Simulation summary

PBE gives the Na3Li3Sb2 (11-20) surface (space group P3m1) (10.1 Å slab) an ionization energy of 3.35 eV. PBEsol predicts that the SnSiO4 (100) surface (space group Pmn21) (5.9 Å slab) has an ionization energy of 7.54 eV. LDA gives the GeSnSSe (11-20) surface (space group R3m) (8.0 Å slab) an ionization energy of 4.89 eV. PBE gives the (100) surface of NaTaO3 (space group Cmcm) (7.2 Å film) an ionization energy of 7.42 eV. HSE06@PBE gives the (010) surface of monoclinic HfO2 (space group P21/c) (10.4 Å film) an ionization energy of 4.89 eV. PBEsol gives the InScN2 (010) surface (space group Cm) (8.9 Å slab) an ionization energy of 4.55 eV. rev-vdW-DF2 predicts that a sheet of Mg2H2O3 (space group P-3m1) (1 layer) has an ionization energy of 3.97 eV. PBEsol gives the (010) surface of HfSnO4 (space group Cmmm) (13.8 Å film) an ionization energy of 7.35 eV. HSE06 predicts that the wurtzite LiCl (10-10) surface (13.6 Å slab) has an ionization energy of 8.49 eV. PBE predicts that the CsLiTeO4 (100) surface (space group I-4) (15.1 Å slab) has an ionization energy of 6.74 eV. r2SCAN gives the Ga4AlP5 (100) surface (space group I-4) (17.4 Å slab) an ionization energy of 4.90 eV. rev-vdW-DF2 predicts that the In5P2As3 (11-20) surface (space group R3m) (4.3 Å slab) has an ionization energy of 5.37 eV. r2SCAN predicts that a sheet of Cu2WP2Cl2 (remark: doubtful) has an ionization energy of 4.63 eV. PBEsol gives the (010) surface of BeHgZnTe3 (space group Cm) (4.3 Å film) an ionization energy of 5.30 eV. LDA predicts that a sheet of Bi4SSeTe4 (space group C2/m) (2 layers) has an ionization energy of 5.17 eV. r2SCAN predicts that the HgMg4Te5 (100) surface (space group I-4) (15.3 Å slab) has an ionization energy of 5.81 eV. LDA gives the α-KHF2 (100) surface (space group I4/mcm) (8.4 Å slab) an ionization energy of 8.46 eV. HSE06@PBE predicts that a (010) film of InI (about 12 Å thick, with Na for the outermost In) has an ionization energy of 4.37 eV. r2SCAN+D3(BJ) predicts that a sheet of Sb2Se2Te (space group R3m) (1L) (remark: doubtful) has an ionization energy of 5.59 eV. PBE+D3(BJ) predicts that the (100) surface of Bi2O2Se (space group I4/mmm) (7.7 Å film) has an ionization energy of 4.78 eV. Measurements on Bi2O2Se (I4/mmm) find an ionisation energy of 5.1 eV (n-type, valence band level). r2SCAN predicts that the β-Si3N4 (0001) surface (5.8 Å slab) has an ionization energy of 6.35 eV. PBE gives the (11-20) surface of ScGaN2 (space group R-3m) (9.3 Å film) an ionization energy of 4.00 eV. r2SCAN+rVV10 gives the (010) surface of LiInSe2 (space group Pna21) (12.8 Å film) an ionization energy of 6.31 eV. PBEsol predicts that the Li2CaGeO4 (100) surface (space group I-42m) (12.8 Å slab) has an ionization energy of 7.05 eV.